First-principles data

At the PBEsol level, the band of the O-H stretch of hydrogen-bonded OH bonded to two Hf (one mode per cell) at the reacting site after the step O-H* + RuCp2 → O-Ru(C5H5)* + CpH on hydroxylated monoclinic HfO2(-111), with 2.3 terminal OH and 2.3 bridging OH per nm² (1.3 nm² cell) (remark: not checked against measurements; the product may have lower forms; rough, from few k-points) shows an integrated IR absorption intensity per cell, summed over both in-plane polarisations of 2300 km/mol. According to r2SCAN+rVV10, a surface Si atom (bonded to 3 Si, and to Zr of the adsorbate; 0.2 Å above the adsorbate-free surface's top heavy atom) beside the adsorbed product of the step Si-H* + ZrCp(NMe2)3 → Si-Zr(C5H5)(NMe2)2* + HNMe2 on H-terminated Si(100)-(2×1) (one H per dimer atom) (coverage 0.85 per nm²) (remark: the product may have lower forms) has a Si-Si bond length (min) of 2.39 Å, a d_max(Si–Si) of 2.42 Å and a r(Si_surf–Zr_ads) of 2.86 Å. According to rev-vdW-DF2//r2SCAN+rVV10, the etch reaction LaCl3(s) + 2 Hacnac(g) → LaCl(acnac)2(g) + 2 HCl(g) (acnac = 4-iminopent-2-en-2-olate) of bulk solid phase of LaCl3 (space group P63/m) (remark: only r2SCAN+rVV10 has a lab check's verdict) has a total reaction energy per atom removed of 3.10 eV. At the r2SCAN+rVV10//rev-vdW-DF2 level, SiCl2CH2CHCH2* → CH2CHCH2* + SiCl2* on the Ni/Si-terminated NiSi(010) surface (b < a < c) (remark: the same calculation in rev-vdW-DF2 missed its lab check; the saddle has no imaginary mode on a rigid slab) shows an activation energy (Ea) relative to the adsorbed reactant state of 1.25 eV. According to PBEsol on HSE06 geometries, N_O-Si_Al in α-Al2O3 (space group R-3c) (charge -1, spin 1/2, about C1 symmetry, nucleus: O with 1 Si at 1.76 Å and 3 Al at 1.88 to 2.07 Å, 1.76 Å from the atom with the most spin, mean of 2 alike) (remark: this charge is never the stable one; the sign means little, as η is near 1) has a CQ(¹⁷O) of 2.51 MHz. According to HSE06, the Al-on-Si substitutional center near the interface of SiO2 with the polar basal planes of 4H-SiC (0.6 Å into the 4H-SiC from interface 1, the Si face, (0001), of 4H-SiC against SiO2) (remark: one site in one model; this method missed its lab check) has a 0/-1 CTL referenced to the 4H-SiC VBM of 0.28 eV. According to RPBE//r2SCAN+rVV10, initially bare Ir(111), after adsorbing 7.9 O per nm² (0.76 nm² cell) (remark: r2SCAN+rVV10 missed its lab check on level shifts) has a work function of 5.73 eV and a modification-induced work function change, ΔΦ of 0.38 eV. According to rev-vdW-DF2//r2SCAN+rVV10, the GaN (0001) face bearing H2O on one in four first-layer Ga atoms and OH on all the others, once it has adsorbed 7.6 HCl/nm² (1.05 nm² cell) (remark: a rebuilt layer, which a real surface needn't reach; the polar slab has an unscreened field; the starting surface has a lower form) has a change in the vacuum level from the unmodified surface, with potentials aligned deep in the slab of 1.20 eV. According to PBEsol on r2SCAN geometries, Zr-for-Ru substitution in amorphous Ru50Ti50 (mean over sites) (remark: not checked against measurements; a learned potential made the glass; only 1 site gave a value; sites were chosen for an easy hop of the host's atom) has a jump barrier into an adjacent ruthenium vacancy of 0.14 eV. According to PBEsol, the band of the antisymmetric Si-O stretch of O bonded to Ga and Si (one mode per cell) at the reacting site after the step O-H* + O-Si(SiCl3)Cl2* → (O)2Si(SiCl3)Cl* + HCl (earlier: Si2Cl6 binds at O-H and loses Cl as HCl; SiCl3 = trichlorosilyl) on a-InGaZnO4 terminated by OH at an areal density of 6.9 nm⁻² (1.2 nm² cell) (remark: not checked against measurements; one small patch, and a learned potential made the glass; another conformer than in r2SCAN+rVV10; a dipole slope is far from the other methods'; the product may have lower forms; rough, from few k-points) has an integrated IR absorption intensity per cell, summed over both in-plane polarisations of 350 km/mol. At the r²SCAN level, Cr on Ga's site in zinc-blende GaP (space group F-43m) (in its lowest form at each charge) (remark: not checked against measurements) shows an algebraically smallest eigenvalue of Pij, the elastic dipole tensor, in the 0 charge state (positive if the crystal expands) of -2.4 eV, a middle principal value of the elastic dipole tensor Pij at q = 0 (positive = expands the crystal) of -2.0 eV and a largest principal value of the elastic dipole tensor in charge state 0 (positive for lattice expansion) of 4.4 eV. According to PBEsol, the band of the antisymmetric N-H stretch of weakly hydrogen-bonded NH2 bonded to Hf and Si (one mode per cell) at the reacting site after the step N-H* + HfCl4 → N-HfCl3* + HCl on α-cristobalite SiO2(101) with 4.9 NH2 per nm² (1.6 nm² cell) (remark: not checked against measurements; one of several forms of this termination; the product may have lower forms; rough, from few k-points) has an integrated IR absorption intensity per cell, summed over both in-plane polarisations of 42 km/mol. At the r²SCAN level, the Al_Zr defect in monoclinic ZrO2 (space group P2_1/c) (charge -1, C1 symmetry, atom: the defect's Al, with 6 O as neighbours) shows an on-site force constant along the stiffest axis (all other atoms fixed) of 15.7 eV/Å², a second-largest eigenvalue of the single-atom Hessian (all other atoms frozen) of 12.1 eV/Å² and an on-site IFC (softest axis, other atoms fixed) of 8.11 eV/Å². According to RPBE on rescaled r2SCAN geometries, a freestanding 2.93-nm-thick (100)-oriented thin film of cubic HfN (space group Fm-3m) (13 atomic layers) (remark: not checked against measurements) has an energy per atom relative to the bulk crystal at 0 K of 0.063 eV/atom and an excess energy per unit nominal surface area at 0 K of 1.26 J/m^2. According to r2SCAN+rVV10, a regular Hf-O bond near the o-HfO2(100)/a-SiO2 interface (0.6 Å into the orthorhombic HfO2 from interface 1, total charge 0, reaction: Hf-O + H2O → Hf-OH + H-O) (remark: one path at one site in one model; a route with other bond changes is lower; not checked against measurements) has an energy of the transition state with respect to the neutral site plus free H2O of 0.01 eV. According to optB86b-vdW, a 5-layer stack of H-MoTe2 in AbA BcB AbA CaC AbA stacking (sites lettered from the bottom, anions in capitals) (remark: not checked against measurements; sensitive to the choice of valence shells) has an interlayer distance between the facing atomic planes of layers 1 and 2 from the bottom of 3.447 Å, an interlayer distance between the facing atomic planes of layers 2 and 3 from the bottom of 3.449 Å, an interlayer distance between the facing atomic planes of layers 3 and 4 from the bottom of 3.450 Å and an interlayer distance between the facing atomic planes of layers 4 and 5 from the bottom of 3.449 Å. According to r²SCAN, cubic Ru (space group Fm-3m) (in shear on (001) along [100], other stresses relaxed) has a change in volume when sheared to 1.4% strain of 0.0 % and a change in volume when sheared to 3.5% strain of 0.1 %. According to r2SCAN on HSE06 geometries, Ge_Y-V_O in cubic Y2O3 (charge -2, spin 1/2, on the Y site with 6 O at a mean 2.28 Å, about C1 symmetry, nucleus: Ge with 1 O at 1.93 Å and 1 Y at 2.94 Å, part of the defect and with the most spin) (remark: the isotropic part lacks core polarization) has an isotropic hyperfine coupling A_iso of the ⁷³Ge nucleus of -93.2 MHz and a b(⁷³Ge) (hyperfine tensor with A∥ = a + 2b) of -30.3 MHz. At the HSE06 on r2SCAN geometries level, an O atom (bonded to 1 In and 2 Zn; to 1 In and 3 Zn without the defect; 2.85 Å from the defect) at an O vacancy holding one H (charge -1; as H on metal; the missing O was bonded to 1 In and 3 Zn; nearest metals Zn at 1.6 Å, Zn at 1.9 Å, In at 2.1 Å, Zn at 2.5 Å and Zn at 3.1 Å) in a-InZnO (In:Zn = 1:5) (remark: such values missed their lab check; a learned potential made the glass; it may ionize in a larger cell; metals trap two of the electrons, and in HSE06 such forms are almost never as stable as charge +1) shows a ¹⁷O quadrupolar coupling constant C_Q of 4.50 MHz. At the RPBE on rescaled rev-vdW-DF2 geometries level, outward diffusion of O at the Pd(111) surface (1.7 O atoms/nm², from its most stable site 2.15 to 4.3 Å deep to that up to 2.15 Å deep) (remark: not checked against measurements; not the effective barrier, as the route passes a lower minimum that would trap the atom) shows an energy of the saddle point relative to the starting site, without zero-point energy of 0.90 eV. At the HSE06 ΔSCF on r2SCAN+rVV10 geometries level, a surface O atom (bonded to H and 3 La; donating an H bond to O; 0.4 Å above the adsorbate-free surface's top heavy atom) beside reacted HCOOH (split into CHO2 (on La) and H (on O)) on bare (0001)-oriented slab of hexagonal La2O3 (coverage 0.83 per nm²) (remark: its lab check passed, but had no case like this; other products may be lower; a little less sure, as it converged slowly) shows an O 1s core-level binding energy (CLBE, from the surface's pre-adsorption vacuum level, aligned to one measured peak) of 535.80 eV. According to HSE06, Au on Si's site in zinc-blende SiGe (space group F-43m) (an ordered alloy, charge 0, spin 1/2, about Cs symmetry, nucleus: Si with 4 Ge at 2.39 to 2.40 Å, 4.64 Å from the atom with the most spin, mean of 2 alike) (remark: not the lowest state that a search found; the ground state is unsure; sensitive to the k-mesh; rough, as it's sensitive to the k-mesh; the isotropic part lacks core polarization) has a ²⁹Si A-tensor principal component of least magnitude of -10.5 MHz, a median-magnitude eigenvalue of A(²⁹Si) of -10.9 MHz and a largest-magnitude principal value of the ²⁹Si hyperfine tensor of -20.1 MHz. According to LAK on r2SCAN geometries, an O atom (bonded to 1 Ga and 2 Zn at 1.79 to 1.89 Å) in a-GaZnO (Ga:Zn = 1:1) (defect-free, quenched sample 8) (remark: such values missed their lab check; a learned potential made the glass) has a ¹⁷O quadrupolar coupling constant C_Q of 4.02 MHz. According to r2SCAN+rVV10, polar orthorhombic (Pca21) Hf0.5Zr0.5O2 with Gd on 12.5% of the cation sites and compensating vacancies on 3.12% of the O sites ((111) film at 0% biaxial strain, one quasi-random Hf14Zr14Gd4O62 cell, uniform polarization reversal with oxygen crossing the cation planes, through Pbcm) (remark: 4f levels left out) has a V/N_cation at the transition state of 34.01 Å³ and a theoretical E_gap (at the transition state) of 3.77 eV.